CdCoF₅ in Immm, AFM, alternating (001) planes; r2SCAN; magnetic moment 0.00 μB/atom
SiPb in I4̄m2; PBEsol; formation energy 0.49 eV/atom